Computed values

| formula | symmetry | system | method | remark | result |
|---|---|---|---|---|---|
| tetragonal ordered Al0.5In0.5 | P4/mmm, #123 | +4.5% uniaxial strain along [001] | LDA | - | density of states within about 0.2 eV of the Fermi level 0.444 states/eV per atom; uniaxial stress, positive in tension 1.784 GPa |
| RuCoSn2 | P21 | - | PBE | doubtful | density of states within about 0.2 eV of the Fermi level 0.514 states/eV per atom; spin polarisation near the Fermi level -48.51 % |
| monoclinic ordered Sn0.125Si0.375Ge0.5 | Cm, #8 | +1.5% biaxial strain in the (100) plane, other dimensions held | GFN1-xTB (tight binding) | - | density of states within about 0.2 eV of the Fermi level 0.062 states/eV per atom |
| FeB-type TiSi | Pnma | -2.25% biaxial strain in the (001) plane | PBE | - | density of states within about 0.2 eV of the Fermi level 0.318 states/eV per atom; energy relative to the unstrained cell 16.38 meV/atom; mean in-plane stress, positive in tension -7.827 GPa |